Simulation summary

GGA-PBEsol predicts that the (0 1 0) face of BeCuGaSe$_{3}$ [Cm, monoclinic] (3.8 Å thick film) has an ionization potential of 5.3 eV. r²SCAN gives IrNaS$_{2}$ [P-3m1, trigonal] an E$_{f}$ of -0.9 eV/atom. OFR2 predicts that a neutral nitrogen antisite on the zinc site (N$_\text{Zn}$) (4-fold site) in GeN$_{4}$SiZn$_{2}$ [Pm, monoclinic] (calculated in a cell of 32 atoms) has a total magnetization of the cell of 1 μB and a largest local spin magnetic moment μ$_{spin}$ of 0.429 μB. GGA-PBEsol predicts that GaIn$_{2}$P$_{2}$Sb [Imm2, orthorhombic] (remark: without LO-TO splitting) has a top zone-centre optical mode of 346 1/cm. GGA-PBEsol gives the (11-20) face of NiSi$_{2}$TiV$_{2}$ [R-3m, rhombohedral] (7.4 Å thick film) an E$_{vac}$ − E$_{F}$ of 4.1 eV. rVV10 gives a lead substitutional on niobium (Pb$_\text{Nb}$) (site 3 of 3) in niobium(IV) selenide [P-6m2, hexagonal] (site fraction 1/12) a substitutional energy of 3.4 eV. r²SCAN predicts that Ti substituting for Sc in YSc2InN [P2/m] (1 in 12) has a unit-cell parameter a of 4.502 angstrom, a b-axis length of 4.463 angstrom, a cell parameter along the c axis of 4.747 angstrom, a mean distance between the dopant and its 2 nearest neighbours of 2.182 angstrom and a per-atom volume change ΔV/V$_{0}$ of -0.941 %. r²SCAN gives a zinc substitutional on indium (Zn$_\text{In}$) (next to 1 As and 3 Sb) in Al$_{4}$AsIn$_{2}$Sb$_{5}$ [P1, triclinic] (site fraction 1/4) (remark: doubtful) a substitutional energy of 0.5 eV.